First-principles data

| crystal | symmetry | case | functional | remark | result | experimental value |
|---|---|---|---|---|---|---|
| ordered Zr0.2Ti0.8N | Immm, no. 71 | - | MACE-MPA-0 (machine-learned potential) | without LO-TO splitting | highest optical phonon frequency at Γ 591 1/cm | - |
| BAl3N4 | P-43m, no. 215 | - | PET-OMat-S (machine-learned potential) | - | V/N 9 Å³ per atom | - |
| YLuS3 | R32, no. 155 | - | MACE-MPA-0 (machine-learned potential) | - | enthalpy of formation -2.1 eV per atom | - |
| ordered GaTe0.5Se0.5 | P-3m1, no. 164 | 2D slab, layer count 3 | PBE+D3(BJ) | - | reciprocal of the direction-averaged inverse hole effective mass 1.288 mₑ | - |
| TiIn (11-20) | P-6m2, no. 187 | 9.3 Å thick film | GGA-PBEsol | - | near-Fermi-level density of states (DOS, window half-width ≈ 0.2 eV) 1.265 states/eV per atom; spin polarization near EF 9.46 %; maximum local spin moment 0.361 μ_B | - |
| ordered GeS1.5Se0.5 | - | tellurium substitutional on sulfur (Te_S) (site 2 of 3) in a sheet, substituted fraction x = 1/18 | PBEsol+D3(BJ) | doubtful: it includes the strain energy of another functional's geometry | substitutional energy 1.0 eV | - |
| K2PdBr3Cl | Amm2, no. 38 | - | DFT-LDA | doubtful | reciprocal of the direction-averaged inverse hole effective mass 3.031 mₑ | - |
| Sr2CaGa3Ge3H3 | R3, no. 146 | - | revPBE+D3(BJ) | - | CBM effective mass 0.26 mₑ | - |
| ZrO2 | P42/nmc | (100) surface, 9.1 Å film | GGA-PBEsol | - | conduction band minimum below the vacuum level 2.3 eV | ZrO2 (phase not stated): electron affinity = 2.4 eV |
| Sb4Se3Te3 | Cm | sheet, 2 layers | HSE06+D3(BJ) | doubtful | conduction band minimum below the vacuum level 4.9 eV | - |
| ordered In0.25Al0.75N (11-20) | P3m1, no. 156 | 6.4 Å thick film | GGA-PBEsol | - | IP 5.5 eV | - |
| PbSnSeTe | R3m, no. 160 | - | GGA-PBE | - | V/N 32 Å³ per atom | - |